{"compound": "rock-salt InAs", "space_group": "Fm-3m", "system": "no spin", "method": "r2SCAN+rVV10", "calculated Eg [eV]": 0.00, "experiment": "InAs (phase not stated): band gap = 0.36 eV (direct, approximate value)"}
{"compound": "Cu₂Co₃O₅", "space_group": "P3̄m1", "method": "r2SCAN+U", "calculated Eg [eV]": 1.24}
{"compound": "ordered Hf₀.₈Zr₀.₂C", "space_group": "I4/m", "method": "r2SCAN", "calculated Eg [eV]": 0.00}
{"compound": "Sc₁₀Ti₁₃N₂₇", "space_group": "C2/m", "method": "r2SCAN", "calculated Eg [eV]": 0.00}
{"compound": "LaMoN₃", "space_group": "Pna2₁", "method": "DD-RSH-CAM with spin-orbit coupling", "calculated Eg [eV]": 1.68}
{"compound": "MnHfO₃", "space_group": "R3̄", "method": "r2SCANh", "calculated Eg [eV]": 4.41}
{"compound": "CaLaFeO4", "space_group": "P4/nmm", "method": "HSE06", "calculated Eg [eV]": 3.78}
{"compound": "Cd₂SeI₂", "space_group": "P3̄m1", "method": "QSGW", "calculated Eg [eV]": 2.47}
{"compound": "Na₆BaI₈", "space_group": "Fm3̄m", "method": "HSE06", "calculated Eg [eV]": 4.57}
{"compound": "Ca3Y7Co9RuC10", "space_group": "P2", "method": "r2SCAN", "calculated Eg [eV]": 0.00}
{"compound": "LiScSn", "space_group": "F4̄3m", "method": "r2SCAN", "calculated Eg [eV]": 0.87}
{"compound": "ordered MnGa₀.₅Al₀.₅", "space_group": "I4/mmm", "method": "r2SCAN", "calculated Eg [eV]": 0.00}